[r²SCAN] CaCuGaGe2 in I-4m2: electrons per atom (filled shells, Cu 3d) = 9.8, band centre from the Fermi level (filled shells, Cu 3d) = -3.57 eV, electrons per atom (filled shells, Ga 4s) = 1.1, band centre from the Fermi level (filled shells, Ga 4s) = -7.52 eV, electrons per atom (filled shells, Ga 4p) = 2.3, band centre from the Fermi level (filled shells, Ga 4p) = -5.06 eV
[r²SCAN] monoclinic Ca₄Mg₂Zn₃ in C2/m, No. 12: mean Bader basin volume (Ca) = 18.7 Å³, mean Bader basin volume (Mg) = 24.5 Å³, mean Bader basin volume (Zn) = 40.0 Å³
[r²SCAN] LiEu2Fe2N3 in C2/c: quadrupole coupling size (Eu) = 277 MHz, highest NQR line (Eu) = 77.4 MHz, field gradient Vzz (Fe) = 8.90 ×10²¹ V/m², field gradient's asymmetry (Fe) = 0.67
[r2SCAN+rVV10] BaSrTe2 in R-3m: bulk modulus = 34 GPa
[r²SCAN] cubic CuTa₄S₈ in F4̄3m, No. 216: bulk modulus = 96 GPa
[r2SCAN+rVV10 shifted to the HSE06 gap] monoclinic AsOF in P2₁/c, No. 14: refractive index at long wavelengths = 1.75, electronic permittivity = 3.08, refractive index at 589 nm = 1.79, birefringence at long wavelengths = 0.146, birefringence at 589 nm = 0.159, Abbe number = 35
[r2SCAN shifted to the HSE06 gap] triclinic Y₆CrSi₂S₁₄ in P1, No. 1: calculated onset above band gap = 0.07 eV, onset of direct absorption at 10 per μm = 4.26 eV, direct absorption at 589 nm = 1.5 per μm, efficiency of an ideal solar cell 0.5 μm thick by direct absorption = 23.1 %
[r²SCAN] Cr2FeIr in Immm: states at the Fermi level per eV per atom of its element (Cr 3d) = 0.59, states at the Fermi level per eV per atom of its element (Fe 3d) = 0.73, states at the Fermi level per eV per atom of its element (Ir 5d) = 0.51
[r²SCAN] hexagonal Y₃Rh₉Si₂Bi₃ in P6̄2m, No. 189: electrons per atom (filled shells, Bi 6s) = 1.6, band centre from the Fermi level (filled shells, Bi 6s) = -11.99 eV, electrons per atom (filled shells, Bi 6p) = 3.2, band centre from the Fermi level (filled shells, Bi 6p) = -4.33 eV
[HSE06] monoclinic K₃UPu₂S₆ in C2/m, No. 12: calculated least direct gap = 0.78 eV
[r2SCAN shifted to the HSE06 gap] tetragonal NaMg₄(AsO₄)₃ in I4̄2d, No. 122: refractive index at 589 nm (across c) = 1.73, refractive index at 589 nm (along c) = 1.69
[r²SCAN] rhombohedral PbGa₂Sb₂O₇ in R32, No. 155: volume = 17 Å³ per atom
[r2SCAN+rVV10] hexagonal Cs₂K₃CuAs₂ in P6₃/mmc, No. 194 (remark: elastically unstable): density = 3.44 g/cm³
[r2SCAN + spin-orbit coupling] orthorhombic Hf₂CoPt in Cmcm, No. 63: orbital moments (spins along c, Co) = 0.074 μB, orbital moments (spins along a, Co) = 0.069 μB
[r²SCAN] tetragonal Fe₃Co₂ in I4/mmm, No. 139: mean Bader basin volume (Fe) = 11.2 Å³, mean Bader basin volume (Co) = 11.9 Å³
[r2SCAN+rVV10] BiPS4 in P21/c: formation energy = -0.4 eV per atom
[HSE06] monoclinic Rb₃Ta₂AsS₁₁ in Cc, No. 9: calculated least direct gap = 2.85 eV, calculated band gap with spin-orbit coupling = 2.75 eV, calculated least direct gap with spin-orbit coupling = 2.83 eV; vs lab value: optical gap 2.21 eV (powder, electronic absorption spectroscopy)
[r²SCAN] trigonal ScRh₃Ga₂ in P3̄m1, No. 164: electrons per atom (filled shells, Ga 4p) = 2.2, band centre from the Fermi level (filled shells, Ga 4p) = -4.15 eV
[r²SCAN] CoRh4Ir4 in I4/mmm: magnetic moment = 0.0 μB per atom
[HSE06] triclinic BaSr₂AgCl₈ in P1̄, No. 2: calculated band gap = 1.6 eV
[r2SCAN+U shifted to the HSE06 gap] monoclinic Gd₃YFe₄O₁₂ in Pm, No. 6: onset of direct absorption at 1 per μm = 3.72 eV, calculated onset above band gap = 0.08 eV, onset of direct absorption at 10 per μm = 3.94 eV, direct absorption at 589 nm = 0.00 per μm, efficiency of an ideal solar cell 0.5 μm thick by direct absorption = 0.5 %
[r2SCAN+rVV10] monoclinic Cs₂MnNp₂S₆ in C2/m, No. 12: field gradient Vzz (Cs) = -14.5 ×10²¹ V/m², field gradient's asymmetry (Cs) = 0.03, quadrupole coupling size (Cs) = 1.20 MHz, highest NQR line (Cs) = 0.257 MHz, field gradient Vzz (Mn) = 1.11 ×10²¹ V/m², field gradient's asymmetry (Mn) = 0.55
[r²SCAN] trigonal Mn₂Rh₃Sb in P3̄m1, No. 164: log moment slope with log volume = 0.12, hydrostatic bulk modulus = 186 GPa
[r²SCAN] orthorhombic BaPtCuAl₅ in Imm2, No. 44: resistivity times mean free path along worst axis = 21.7 ×10⁻¹⁶ Ω m²